First-principles data

cubic NiPtAl$_2$ [Fm-3m], constrained to the NiCuAl$_2$ lattice by DFT (PBEsol) => density of states within about 0.2 eV of the Fermi level 0.365 states/eV per atom, mean Fermi velocity 8.211 10⁵ m/s, largest spin moment on one atom 0.000 μB, Drude plasma energy (mean over directions) 7.580 eV, resistivity times mean free path, ρλ (mean over directions) 7.532 10⁻¹⁶ Ω m²
monoclinic CdAu$_2$Sn [Pm] by DFT (PBEsol) => density of states within about 0.2 eV of the Fermi level 0.316 states/eV per atom, mean Fermi velocity 9.422 10⁵ m/s, shear modulus (Hill average) 20.96 GPa, Young's modulus (Hill average) 58.50 GPa, Drude plasma energy (mean over directions) 6.871 eV, resistivity times mean free path, ρλ (mean over directions) 11.57 10⁻¹⁶ Ω m²
orthorhombic VAl$_2$ [Cmmm], constrained to the TiAl$_2$ lattice by hybrid DFT (HSE06) => density of states within about 0.2 eV of the Fermi level 0.462 states/eV per atom
monoclinic La$_4$PAsSb$_2$ [P2/m], under uniaxial strain of -1% in the [001] direction by DFT (r2SCAN) => density of states within about 0.2 eV of the Fermi level 0.070 states/eV per atom, energy relative to the unstrained cell 0.820 meV/atom, uniaxial stress, positive in tension -0.816 GPa
orthorhombic VC [Cmcm], constrained to the VB lattice by hybrid DFT (HSE06) => density of states within about 0.2 eV of the Fermi level 0.517 states/eV per atom, mean Fermi velocity 5.310 10⁵ m/s
trigonal Na$_2$Ga$_2$STe$_3$ [P3m1] by rVV10 => density of states within about 0.2 eV of the Fermi level 0.948 states/eV per atom
tetragonal Ta$_8$Cd [I4/mmm] by DFT (r2SCAN) => density of states within about 0.2 eV of the Fermi level 0.827 states/eV per atom
cubic LaSc$_3$S$_4$ [Pm-3m], biaxial ε$_∥$ = +1.5%, (001) plane by DFT (r2SCAN) => density of states within about 0.2 eV of the Fermi level 0.602 states/eV per atom, energy relative to the unstrained cell 6.726 meV/atom, mean in-plane stress, positive in tension 3.362 GPa
trigonal VTe$_2$ [P-3m1] by LDA (VWN) => density of states within about 0.2 eV of the Fermi level 0.941 states/eV per atom, mean Fermi velocity 1.967 10⁵ m/s, spin polarisation near the Fermi level 50.60 %, largest spin moment on one atom 1.152 μB
orthorhombic TiRuAgPt [Pmmm] by BEEF-vdW => density of states within about 0.2 eV of the Fermi level 0.972 states/eV per atom, mean Fermi velocity 2.656 10⁵ m/s
tetragonal Pd$_5$SiP [P4/mmm] by rMS-RPBEl => density of states within about 0.2 eV of the Fermi level 0.436 states/eV per atom
tetragonal TiMnPt$_2$ [I4/mmm] by DFT (LDA) => density of states within about 0.2 eV of the Fermi level 0.802 states/eV per atom, mean Fermi velocity 3.349 10⁵ m/s, spin polarisation near the Fermi level -44.52 %, largest spin moment on one atom 3.212 μB
tetragonal RhPdZnAl [P4mm], under 12 GPa pressure by N12 => density of states within about 0.2 eV of the Fermi level 0.312 states/eV per atom, mean Fermi velocity 5.915 10⁵ m/s
L12 Ni$_3$In, under uniaxial strain of +2.4% in the [001] direction by WC => density of states within about 0.2 eV of the Fermi level 1.040 states/eV per atom, mean Fermi velocity 2.283 10⁵ m/s, spin polarisation near the Fermi level -47.39 %, largest spin moment on one atom 0.260 μB
hexagonal CoGe$_2$Al$_6$ [P-62m] by DFT (PBEsol) => density of states within about 0.2 eV of the Fermi level 0.223 states/eV per atom, shear modulus (Hill average) 62.03 GPa, Young's modulus (Hill average) 153.0 GPa, elastic constant C11 198.4 GPa, elastic constant C12 68.18 GPa, elastic constant C13 38.32 GPa
Hf2NbAl [P4/mmm], on the lattice of Hf2ZrAl by SCAN => density of states within about 0.2 eV of the Fermi level 0.856 states/eV per atom, mean Fermi velocity 3.613 10⁵ m/s
rhombohedral RuGe [R-3m], constrained to the PtGe lattice by WC => density of states within about 0.2 eV of the Fermi level 1.333 states/eV per atom, mean Fermi velocity 2.716 10⁵ m/s
tetragonal MgSc$_2$Ni [P4/mmm] by DFT (LDA) => density of states within about 0.2 eV of the Fermi level 0.760 states/eV per atom, mean Fermi velocity 3.307 10⁵ m/s
cubic Nb$_3$Pd [Pm-3n] by HSE12s => density of states within about 0.2 eV of the Fermi level 0.744 states/eV per atom
tetragonal Pt$_3$Pd [I4/mmm], biaxial ε$_∥$ = +1.5%, (001) plane by DFT (r2SCAN) => density of states within about 0.2 eV of the Fermi level 1.690 states/eV per atom, mean Fermi velocity 3.034 10⁵ m/s, energy relative to the unstrained cell 3.163 meV/atom, mean in-plane stress, positive in tension 2.201 GPa
tetragonal CoAu [P4/nmm] by PBEsol+SOC => density of states within about 0.2 eV of the Fermi level 0.829 states/eV per atom, largest spin moment on one atom 1.661 μB, largest orbital moment on one atom, in size 0.058 μB
cubic ZrO [Fm-3m], constrained to the ZrC lattice by MS0 => density of states within about 0.2 eV of the Fermi level 0.528 states/eV per atom, mean Fermi velocity 7.026 10⁵ m/s
cubic Pd$_3$Rh [Pm-3m], constrained to the Pd$_3$Ag lattice by rev-vdW-DF2 => density of states within about 0.2 eV of the Fermi level 2.033 states/eV per atom
Ga4NP2Sb [P3m1], -1% uniaxial strain along [1-100] by r2SCAN+rVV10 => density of states within about 0.2 eV of the Fermi level 0.102 states/eV per atom
W2N [P63/mmc] by r2SCAN-L => density of states within about 0.2 eV of the Fermi level 0.620 states/eV per atom
orthorhombic Cu$_2$SnTe$_3$ [Imm2] by DFT (r2SCAN) => density of states within about 0.2 eV of the Fermi level 0.093 states/eV per atom
MnFe2 [Cmcm], -2.4% biaxial strain in the (100) plane by mBEEF => density of states within about 0.2 eV of the Fermi level 1.046 states/eV per atom
tetragonal LaCu$_2$GeSi [I4mm] by WC => density of states within about 0.2 eV of the Fermi level 0.281 states/eV per atom
tetragonal Ti$_4$Pd [I4/mmm] by DFT (r2SCAN) => density of states within about 0.2 eV of the Fermi level 1.278 states/eV per atom
orthorhombic Mn$_4$InAl [Cmmm] by DFT (PBEsol) => density of states within about 0.2 eV of the Fermi level 0.967 states/eV per atom, shear modulus (Hill average) 103.7 GPa, Young's modulus (Hill average) 264.0 GPa, Poisson's ratio (Hill average) 0.273, longitudinal speed of sound in a polycrystal 6.435 km/s, transverse speed of sound in a polycrystal 3.596 km/s
cubic NbVMn$_2$ [Fm-3m], constrained to the NbVMo$_2$ lattice by r2SCAN+rVV10 (remark: doubtful: the run may have ended in a false, metastable or unconverged electronic or spin state) => density of states within about 0.2 eV of the Fermi level 1.789 states/eV per atom, mean Fermi velocity 1.790 10⁵ m/s, spin polarisation near the Fermi level 15.04 %, largest spin moment on one atom 3.347 μB
Sc3CoAl3Si2 [P-62m] by HSE12s => density of states within about 0.2 eV of the Fermi level 0.224 states/eV per atom